DFT results

According to r²SCAN, YCuSn [P4/nmm] has an atomic volume of 22.0 Å³ per atom.
According to r²SCAN, Ni7GeSb2P2 [I4/mmm] has a R(450 nm) of 57 %, a R(550 nm) of 64 %, a R(633 nm) of 66 % and a R(650 nm) of 66 %.
According to r2SCAN+rVV10, CsNaPaCl6 [P-31c] has a calculated VBM–CBM gap of 1.36 eV.
At the r²SCAN level, HfPd6In5 [Cmmm] shows an interband part of Im ε(ω) at a photon energy of 3 eV of 10 and an interband part of Im ε(ω) at a photon energy of 5 eV of 7.8.
According to r²SCAN, PbReO4Cl [Pmn21] has an oxygen 2p occupation number per atom of 4.7, an occupied O 2p band center relative to the valence band maximum of -2.63 eV, a chlorine 3p occupation number per atom of 5.5 and an occupied Cl 3p band center relative to the valence band maximum of -0.96 eV.
According to r²SCAN, La2MgSn [Fm-3m] has an interband part of Im ε(ω) at a photon energy of 3 eV of 12 and an interband part of Im ε(ω) at a photon energy of 5 eV of 6.5.
According to r²SCAN, YIrCu [Imma] has an average partial charge on yttrium by Bader partitioning of 1.62 e, an average partial charge on iridium by Bader partitioning of -1.39 e and an average partial charge on copper by Bader partitioning of -0.23 e.
At the r²SCAN level, YFe4Ga [F-43m] shows an electric field gradient Vzz at Y of 0.00 ×10²¹ V/m², an electric field gradient Vzz at Fe of -8.51 ×10²¹ V/m², a Fe quadrupolar asymmetry parameter ηQ of 0.00 and an electric field gradient Vzz at Ga of 0.00 ×10²¹ V/m².
At the r²SCAN level, La3Pd4Zn4 [Immm] (remark: metallic, and in good metals electrons carry most of the heat) shows a Pugh's ratio B/G of 4.59, a speed of sound (longitudinal) of 3.69 km/s, a vt of 1.52 km/s, a Debye-averaged speed of sound of 1.72 km/s, a characteristic Debye temperature Θ of 187 K and an amorphous limit of the lattice thermal conductivity of 0.50 W/m·K.
According to r2SCAN+U, K2HgUI6 [R3] has a formation energy of -1.20 eV/atom.
At the r2SCAN+rVV10 level, Cs2KLuCl6 [Fm-3m] shows a nearest-neighbour Lu–Cl distance of 2.56 Å, a nearest-neighbour K–Cl distance of 2.92 Å and a nearest-neighbour Cs–Cl distance of 3.88 Å.
At the r²SCAN level, TaNi6Sn [P4/mmm] shows a ρ × λ (worst axis) of 25.0 ×10⁻¹⁶ Ω m².
According to r²SCAN, PdCuSb4 [P21/c] has a Pd 4d PDOS at EF (states/eV/Pd atom) of 0.20, a Cu 3d PDOS at EF (states/eV/Cu atom) of 0.17, a Sb 5s PDOS at EF (states/eV/Sb atom) of 0.061 and a Sb 5p PDOS at EF (states/eV/Sb atom) of 0.52.
At the r2SCAN+rVV10 level, C4H6CuN6Na2O4 [P2/c] shows a nearest-neighbour C–H distance of 1.09 Å, a N–N nearest-neighbor distance of 1.15 Å, a nearest-neighbour C–O distance of 1.25 Å, a nearest-neighbour Cu–N distance of 1.93 Å and a nearest-neighbour Na–O distance of 2.33 Å.
According to r²SCAN, SrScMg2 [P4/mmm] has a DOS(EF) of 0.88 per eV per atom.
According to r²SCAN, SmLuS3 [Cmcm] has an average partial charge on samarium by Bader partitioning of 1.97 e, an average partial charge on lutetium by Bader partitioning of 1.99 e and an average partial charge on sulfur by Bader partitioning of -1.32 e.